Calculated properties

gas-phase reaction BH2(OiPr) → BH2(OH) + propene | PBE0-D3(BJ) (remark: not checked against measurements) | one-step enthalpy of the transition state relative to the reactants at 298 K: 241.6 kJ mol⁻¹ | single-step entropy of the transition state relative to the reactants at 298 K and 1 bar: 15 J/(mol K)
(2×1) phase of H-covered Si(001), reaction H* + H* → H2(g) (recombinative desorption) at facing atoms of two dimer rows (Ge-H and Ge-H), lateral cell area of 2.36 nm² | RPBE//r2SCAN+rVV10 (remark: not checked against measurements; the path was followed in a higher electronic state) | reaction energy to the adsorbed products, before desorption: 1.52 eV | desorption energy of the volatile product: -0.04 eV
gas-phase dissociative electron attachment e⁻ + In(OiPr) → In + OiPr⁻ | B2GP-PLYP-D3(BJ)//ωB97X-D3(BJ) (remark: not checked against measurements) | thermodynamic threshold (T = 0 K): 1.82 eV
tetragonal BaTiO₃(001) thin film (space group P4mm) with iridium (001) top and bottom electrodes shorted together, 16 cation planes thick, ending in TiO2 below and BaO above, fcc Ir strained to fit the film, abrupt single-domain model, polarized toward the top interface | r2SCAN+rVV10 (remark: the same calculation in HSE06 missed its lab check) | n-type Schottky barrier with polarisation pointing away from the interface: 0.44 eV | electron barrier height for polarization directed toward the interface: 0.99 eV | Φ_p (P pointing away from the interface): 1.79 eV | hole barrier height for polarization directed toward the interface: 1.25 eV
one Kr atom on free-standing graphene with a six-atom hole (one ring) whose 6 rim atoms each carry one H | transition-state theory on rev-vdW-DF2 on r2SCAN+rVV10 geometries (remark: not checked against measurements; rough, by a factor of ten or more; no tunnelling) | log10 of the permeation rate per pore in s⁻¹ from the gas at 1 bar and 25 °C: -41.6 | log10 of the permeation rate per pore in s⁻¹ from the gas at 1 bar and 400 °C: -15.2
SiH2Br2 adsorbed on W(110) | detailed balance with unit sticking on RPBE//rev-vdW-DF2 (remark: the same calculation in rev-vdW-DF2 missed its lab check on binding energies; some starts fell apart, so it may be short-lived) | log10 of the desorption rate constant in s⁻¹ at 200 °C: -2.2 | log10 of the desorption rate constant in s⁻¹ at 300 °C: 1.1 | log10 of the desorption rate constant in s⁻¹ at 400 °C: 3.4
single Ti adatom on a free-standing pristine 1T-TiS₂ monolayer | RPBE on r2SCAN+rVV10 geometries (remark: not checked against measurements) | permeation barrier across the sheet, referenced to the landing site: 1.74 eV
Ca₃Ni₄Ga₄ (I4̄3m), r2SCAN-relaxed structure | PBEsol + Boltzmann transport with a constant relaxation time (remark: the same calculation in r2SCAN missed its lab check on Hall coefficients for a constant mean free path) | initial slope dρ_H/dB of the ordinary Hall resistivity at 295 K (negative if electron-like): -3.22 ×10⁻¹⁰ m³/C
4H-SiC (P6₃mc), Feᵢ, in the lowest-energy configuration along its migration path | r²SCAN (remark: a rival form or path lies close; the supercell may bias an open shell's anisotropy; not checked against measurements) | P_min (q = 0), lowest principal value of the elastic dipole tensor P_ij (P > 0 for expansion): 12.0 eV | P_2 (q = 0), elastic dipole tensor eigenvalue with P_1 ≤ P_2 ≤ P_3 (positive for expansion): 14.9 eV | maximum eigenvalue of the elastic dipole tensor P_ij for q = 0 (positive = expansive): 14.9 eV
gaseous InMe(SMe)⁺, singlet, cation of: (methanethiolato)(methyl)indium | ωB97X-D3(BJ) | Hirshfeld partial charge on indium: 0.87 e | methyl ligand Hirshfeld charge q(Me): 0.04 e | Hirshfeld charge on the methanethiolato ligand: 0.08 e
the gas-phase reaction Al(CH3)3 + SiH3OH → Al(OSiH3)(CH3)2 + CH4, second reactant: a molecular model of a lone silanol, in its smallest model; surface modeled: silica | transition-state theory with Eckart tunneling on PW6B95-D3(BJ)//ωB97X-D3(BJ) (remark: not checked against measurements; overstated, as the saddle lies below the reactants) | log10(k_∞/cm³ molecule⁻¹ s⁻¹) at 100 °C: -11.5 | log10(k_∞/cm³ molecule⁻¹ s⁻¹) at 200 °C: -12.1 | log10(k_∞/cm³ molecule⁻¹ s⁻¹) at 300 °C: -12.4 | log10(k_∞/cm³ molecule⁻¹ s⁻¹) at 400 °C: -12.7
otherwise bare (001) surface of tetragonal β-Mo₂N-type W₂N with adsorbed H₂O, coverage 0.68 × 10¹⁴ cm⁻², molecular state | vdW-DF2 (remark: the surface is metastable, as it has a lower form) | closest bonding distance of adsorbate O to surface W: 2.33 angstrom
Si3≡C• dangling bond near the SiO₂/4H-SiC(112̄0) interface, 0.9 Å into the 4H-SiC from interface 2, Fermi level at the VBM of 4H-SiC, against H2 molecules | r²SCAN (remark: one site in one model; a lower electronic state wasn't relaxed; not checked against measurements) | formation energy of the defect in charge state +1 relative to the same site passivated by hydrogen: 2.04 eV
the reaction PtCl2(CO)2(g) + 2 SiH4(g) → PtSi(s) + SiCl2(g) + 2 CO(g) + 4 H2(g) | ωB97M(2) with measured sublimation enthalpies and rev-vdW-DF2's formation energy of the solid (remark: the same calculation in ωB97M-V missed its lab check) | ΔH_298K for the reaction: -1.13 eV
gas-phase dissociative electron attachment e⁻ + SiMe3(OiPr) → SiMe3 + OiPr⁻ | B2GP-PLYP-D3(BJ)//ωB97X-D3(BJ) (remark: not checked against measurements) | thermodynamic threshold (T = 0 K): 3.34 eV
clean Si(100)-p(2×2) with buckled dimers, C atom (bonded to O and W, and to Si of the surface) of intact adsorbed W(CO)6, adsorbed at a surface density of 0.85 × 10¹⁴ per cm² | HSE06 ΔSCF on r2SCAN+rVV10 geometries (remark: its lab check passed, but had no case like this; at best metastable, as a reacted form is lower; less sure, as electrons probably drifted into a level that the hole pulls down) | C 1s XPS peak position on a binding-energy scale zeroed at the adsorbate-free surface's vacuum level and calibrated with one measured line: 290.74 eV